Simulation summary

compound, system, theory, result
"H–O bond cleavage in adsorbed OH on Mo(321), leaving H* and O*", -, rev-vdW-DF2, "dTS(O-H), breaking bond 1.29 Å; imaginary frequency of the transition state (magnitude, rigid slab) 1395 cm⁻¹; transition-state net Bader charge of the adsorbate -0.95 e; zero-point vibrational energy correction to the forward reaction barrier -0.17 eV"
the reaction acac* + CH3OH* → Hacac* + CH3O* on Ru(0001), "Hacac: acetylacetone (enol), acac: acetylacetonate", rev-vdW-DF2, "dTS(O-H), breaking bond 1.18 Å; oxygen-hydrogen distance in the activated complex (bond being formed) 1.23 Å; imaginary frequency of the transition state (magnitude, rigid slab) 448 cm⁻¹; transition-state net Bader charge of the adsorbate -1.04 e; zero-point vibrational energy correction to the forward reaction barrier -0.12 eV"